First-principles data

DFT-PBE predicts that the (11-20) surface of Zn5S3Se2 (R3m) (5.9 Å film) has an ionization potential of 6.0 eV. revPBE+D3(BJ) gives MgZnO2(11-20) (P-6m2, no. 187) (8.8-Å-thick slab) a CBM depth below vacuum of 3.3 eV. DFT-PBE predicts that SnGeSi2O8 (P1) has a mixing energy relative to SnSiO4 and GeSiO4 in the P21 structure of -1.077 meV per atom. DFT-PBEsol predicts that the (110) surface of zinc-blende SnC (F-43m) (10.7 Å film, hydrogen-capped) has a CBM depth below vacuum of 2.8 eV. TPSS predicts that Si7C4Ge3 (R3m) (remark: doubtful: it includes the strain energy of another functional's geometry) has a formation energy of 0.2 eV per atom. DFT-PBE predicts that the point defect Vac_{Zn}^0 (site 2 of 2) in Mg3CdZn2O6 (Pm, no. 6) (24 atoms/cell) has an average outward movement of the atoms coordinating the defect site of 0.232 Å and a maximum change in position of a host atom of 0.273 Å. PET-OMAD-S (machine-learned potential) predicts that Mg2Zn3S5 (R3m) has a V/N of 20 Å^3/atom. MACE-MPA-0 (machine-learned potential) predicts that the (11-20) surface of AuAg3 (R-3m) (8.6 Å film) has a surface energy σ of 0.8 J/m2. PET-OMAD-S (machine-learned potential) gives Si substituting for As in Ni2Zn2SbAs (P4mm) (1 in 4) a substitution energy of 0.0 eV. DFT (LDA) gives the point defect Nb_{Ti} (site 2 of 2) in WTi4C5 (R-3m, no. 166) (dopant: Nb, 25%) an electronic density of states near the Fermi level (within about 0.4 eV) of 0.320 states/eV per atom. DFT (LDA) gives MgCuClBr3 (Cm, no. 8) an electronic density of states near the Fermi level (within about 0.2 eV) of 0.811 states/eV per atom and a largest on-site spin moment of 0.000 Bohr magnetons. DFT-PBEsol gives a (101) film of MoCo (thickness ≈ 8 Å, indexed as {111} in the underlying cubic cell) an a-axis length of 2.615 Å, a unit cell dimension b of 4.495 Å, a mean nearest-neighbor separation of 2.501 Å and a vertical height h between the lowest and highest atoms of 6.242 Å. DFT-r2SCAN gives the point defect Vac_{Ca}^0 in CaMg4O5 (R-3m, no. 166) (relative to the pure elements, supercell of 40 atoms) (remark: doubtful: it includes the strain energy of another functional's geometry) an energy of formation of 8.0 eV. DFT-PBEsol predicts that ScGaMgO4(11-20) (R3m, no. 160) (8.3-Å-thick slab) (remark: doubtful: it includes the strain energy of another functional's geometry) has a surface energy σ of 1.3 J/m2. DFT (LDA) gives In2Te2S(010) (Cm, no. 8) (8.5-Å-thick slab) an ionization potential of 5.5 eV. CHGNet 0.3.0 (machine-learned potential) predicts that the (100) surface of WMo (Cmmm) (9.4 Å film) has a surface energy σ of 2.6 J/m2. DFT-PBEsol predicts that the (11-20) surface of wurtzite ZnSe (P63mc) (7.9 Å film) has a mean nearest-neighbor separation of 2.389 Å, a distance between the top and bottom atomic planes of the slab of 6.310 Å and a minimum distance between any two atoms of 2.368 Å. DFT-PBE predicts that HfMoN2 (P-6, no. 174) has a V/N of 12 Å^3/atom. DFT-PBE gives Sc2AsPO8 (I-4m2, no. 119) (remark: doubtful) a directionally averaged hole effective mass (harmonic mean) of 3.574 m_0. DFT-PBEsol predicts that the (010) surface of AlBN2 (Cm) (8.1 Å film) has a CBM depth below vacuum of 2.7 eV. HSE03 gives wurtzite aluminum nitride(11-20) (P63mc, no. 186) (4.7-Å-thick slab) a calculated smallest direct gap of 2.951 eV. As measured, bulk AlN (2H, P63mc) has a band gap of 6.2 eV (direct). DFT-PBEsol predicts that Ga3Al2P4As(010) (Cm, no. 8) (5.8-Å-thick slab) has a surface energy σ of 0.9 J/m2. DFT (LDA) predicts that a (001) film of LiZn (about 7 Å thick, with cadmium in place of the outermost lithium) (remark: doubtful) has an electronic density of states near the Fermi level (within about 0.2 eV) of 0.324 states/eV per atom. HSE06@PBE gives the (010) surface of Ge2SeTe (Cm) (12.1 Å film) a CBM depth below vacuum of 4.0 eV.